We ran r2SCAN meta-GGA on SrCuRuO6 in C2 and found that its elastic tensor component C44 is 23.7 GPa, its elastic tensor component C55 is 36.2 GPa, its elastic tensor component C66 is 27.0 GPa, its elastic tensor component C15 is 15.7 GPa, its elastic tensor component C25 is -15.9 GPa and its elastic tensor component C35 is 4.3 GPa.